DFT results

Task: estimate the LAK on r2SCAN geometries result for an O atom (bonded to 2 In, 1 Ga and 1 Zn; 2.74 Å from the defect) at an O vacancy (charge 0; the missing O was bonded to 2 In and 1 Ga; nearest metals In at 1.0 Å, In at 2.2 Å, Ga at 2.9 Å, Ga at 3.4 Å and Zn at 3.7 Å) in amorphous InGaZnO4 quenched at 270 K/ps (remark: such values missed their lab check; a learned potential made the glass; the structure isn't a minimum in HSE06).
Answer: electric quadrupole coupling constant C_Q of the O-17 nucleus 2.82 MHz

Task: estimate the DFT (r2SCAN) result for a Zn atom (bonded to 5 O; to 4 O without the defect; 2.63 Å from the defect) at interstitial H (charge -1; as a hydroxyl; nearest metals Zn at 2.5 Å, Zn at 2.6 Å, Zn at 2.6 Å, In at 2.9 Å and In at 2.9 Å) in amorphous mixed oxide of indium, gallium and zinc in the atomic proportions 5:1:3 (remark: such values missed their lab check; a learned potential made the glass; metals trap two of the electrons, and in HSE06 such forms are almost never as stable as charge +1; includes a lasting rearrangement of the glass; the sign means little, as η is near 1).
Answer: ⁶⁷Zn quadrupolar coupling constant C_Q -7.9 MHz and η (EFG) 1

Q: What does rev-vdW-DF2 give for SiHMe3 adsorbed on Ir(111), with a quarter layer of O in fcc hollows (2×2) (adsorbed without dissociation, 0.98/nm²) (remark: not checked against measurements; at best metastable, as a reacted form is lower in r2SCAN+rVV10)?
A: The ΔE_ads (negative means binding) is -1.27 eV.

Task: estimate the HSE06-D3(BJ)//r2SCAN+rVV10 result for the etch step (*N)2(*NH)Si(OCH3) + HF(g) → (*N)2SiF(OCH3)···*NH2 (HF adding across the Si-N back bond (to *NH)) on β-Si3N4(0001) with 6.0 NH2 and 6.0 NH per nm² (1.50 nm² cell) (remark: not checked against measurements).
Answer: pre-reaction adsorption energy (negative = favorable) -0.70 eV, E(product) − E(separated reactants) 0.49 eV and reaction energy ΔE at the best site identified (product minus isolated reactants) 0.36 eV

Task: estimate the HSE06 on r2SCAN geometries result for an O atom (bonded to 1 In, 2 Ga and 1 Zn; 2.94 Å from the defect) at interstitial H (charge -1; as H on metal; nearest metals Ga at 1.6 Å, Ga at 2.4 Å, Ga at 2.7 Å, Ga at 2.8 Å and Zn at 3.4 Å) in amorphous mixed oxide of indium, gallium and zinc in the atomic proportions 1:2:1 (remark: such values missed their lab check; a learned potential made the glass; usually not the lowest form at this charge).
Answer: electric quadrupole coupling constant C_Q of the O-17 nucleus 1.89 MHz

Task: estimate the LDA on r2SCAN+rVV10 geometries result for an isolated slab with 8 metal-atom layers built from bulk P21/c HfO2 in the (-101) orientation (surface substitution 3 O → 2 N, coverage 1 per 35 Å² on each side) (remark: not checked against measurements).
Answer: γ_surf (mean of both faces, relative to the crystal and free NH3 and H2O at 0 K) 3.77 J/m2, energy with respect to the bulk monoclinic (P21/c) phase and isolated NH3 and H2O molecules at 0 K 1020.2 meV per cation, net energy cost per swap of 3 O in the bare film for 2 N, supplied by NH3 with loss of H2O (negative if downhill) 4.451 eV and abs. face-to-face vacuum-level offset 0.00 eV

Q: What does r2SCAN+rVV10 give for the reaction Br* + H* → HBr(g) (recombinative desorption) at the two atoms of one dimer (Ge-Br and Ge-H) on Si(001) 2x1 (rest of the surface covered with Cl) (2.36 nm² supercell)?
A: The saddle-point distance R(Br···H) of the bond formed in the reaction is 1.48 Å, the saddle-point distance R(Ge···H) of the bond broken in the reaction is 2.49 Å and the saddle-point distance R(Ge···Br) of the bond broken in the reaction is 2.70 Å.

Q: What does PBE0-D3(BJ) give for the gas-phase reaction WF3Cl3 → WF3Cl2 + Cl?
A: The bond dissociation enthalpy at 298 K is 261.9 kJ/mol and the reaction entropy at 298 K and 1 bar is 150 J/(mol K).

Q: What does scalar-relativistic r2SCAN give for an isolated pair of neutral Sc and Ni atoms (lowest electronic state found, the interaction energy over the bare nuclei's repulsion) (remark: not checked against measurements)?
A: The ratio of the interatomic potential to the unscreened nuclear Coulomb repulsion at 0.2 Å is 0.257, the ratio of the interatomic potential to the unscreened nuclear Coulomb repulsion at 0.25 Å is 0.197, the ratio of the interatomic potential to the unscreened nuclear Coulomb repulsion at 0.3 Å is 0.151, the ratio of the interatomic potential to the unscreened nuclear Coulomb repulsion at 0.35 Å is 0.119, the ratio of the interatomic potential to the unscreened nuclear Coulomb repulsion at 0.4 Å is 0.0959 and the ratio of the interatomic potential to the unscreened nuclear Coulomb repulsion at 0.45 Å is 0.0787.

Q: What does DLPNO-CCSD(T)/CBS//B3LYP-D4 plus ωB97M-V/SMD solvation give for the aqueous cleavage of the Si-H bond of Si(SiH3)(PH2)(OH)-H (a cluster model of silicon with phosphorus) by HF2⁻ (3 further explicit waters, etchant at 1 mol/L, associative path) (remark: this method missed its lab check)?
A: The Gibbs free energy of the reactant complex relative to the separated reactants at 25 °C is 26.5 kJ/mol, the Gibbs free energy of the first transition state (Si-F bond formation) relative to the separated reactants at 25 °C is 61.4 kJ/mol, the G(adduct intermediate) − G(separated reactants) at 25 °C is 39.4 kJ/mol, the G_rel of the second TS (Si–H bond rupture with H transfer, 25 °C, zero at the isolated reactants) is 64.3 kJ/mol and the ΔG_PC relative to isolated reactants (T = 25 °C) is -80.2 kJ/mol.

Task: estimate the TASK result for Al on In's site near the interface of amorphous HfO2 on amorphous In3GaZn2O8 (1.5 Å into the amorphous In3GaZn2O8 from interface 1) (remark: one site in one model; shallow levels aren't counted).
Answer: thermodynamically stable charge state for all Fermi levels in the gap of amorphous In3GaZn2O8 0.00 e

Task: estimate the hybrid DFT (HSE06) result for C(i) in α-aluminum oxide (spin-polarized, total moment 1 μB at charge state +1 and 0 μB at charge state 0, not the lowest-energy structure but a metastable one at charge state +1) (remark: one charge is never the lowest (negative U); such values missed their lab check).
Answer: full width at half maximum of the emission band at 0 K for electron capture at charge +1 0.84 eV and full width at half maximum of the emission band at 0 K for hole capture at charge 0 0.79 eV

Q: What does harmonic transition-state theory on optB88-vdW//rev-vdW-DF2 give for the reaction O2* → 2 O* on Ru/Si-terminated CsCl-type RuSi(110) precovered with 13.4 O per nm² (surface cell area 0.97 nm²) (remark: the same calculation in rev-vdW-DF2 missed its lab check on clean surfaces' barriers; the surface itself rearranges; the layer rearranges into a higher form than its reference, and a lower one may exist; an adsorbed state may be short-lived; it may split as it lands; the layer has a lower arrangement that the search missed; may include a further rebuilding of the surface; the path may rise further; only an estimate, as no saddle converged)?
A: The log10 k_f(200 °C) in s⁻¹ is 12.0, the log10 k_f(300 °C) in s⁻¹ is 12.1 and the log10 k_f(400 °C) in s⁻¹ is 12.2.

Q: What does r2SCAN+rVV10 give for a single Mo adatom on Mo(110) with Sn in a quarter of its top layer (remark: the added element's arrangement is assumed)?
A: The energy change on exchange with a surface atom is -1.433 eV.

Task: estimate the transition-state theory on r2SCAN+rVV10 result for the reaction Hf(NMe2)4 → C8H23HfN4* + H* (by C-H scission; Hf(NMe2)4 = tetrakis(dimethylamido)hafnium) at a full inhibitor layer of methoxytrimethylsilane (bound by SiMe3(OMe) → SiC4H11O* + ½ H2; 2.7 per nm²) on clean tungsten (110) surface (1.48 nm² slab cell, gas phase at 10 Pa) (remark: not checked against measurements; an unconfirmed saddle; assumes that the H is carried off; with estimated vibrations).
Answer: log10(net TOF / s⁻¹) at 150 °C, without competing reactions -11.6, log10(net TOF / s⁻¹) at 250 °C, without competing reactions -10.7 and log10(net TOF / s⁻¹) at 350 °C, without competing reactions -10.1

Q: What does PBEsol ΔSCF on HSE06 geometries give for a Si atom (bonded to 1 H at 1.52 Å, 1 O at 1.72 Å and 3 Si at 2.35 to 2.43 Å; bonded to the added H; 0.5 Å into the Si from the interface) at interstitial H (charge -1; 0.1 Å into the Si from the interface) in a stack of SiO2/Si(110) (remark: atoms' shifts narrowly missed their lab check; one small model of the interface; the frozen core made Si's shifts 12% too large in test molecules)?
A: The change in the same atom's Si 2p binding energy on introducing the defect is -0.84 eV, the initial-state component of the Si 2p CLS vs. the same atom in the defect-free cell is -0.86 eV and the core-hole screening contribution to the Si 2p shift with respect to the same atom in the absence of the defect is 0.02 eV.